DFT results

Pd3Ag5 (Cmmm, no. 65), (221) face by learned potential, on a structure that it relaxed and DFT didn't -> S adsorption energy from a machine-learned potential (geometry optimized with that potential, not DFT) -1.07 eV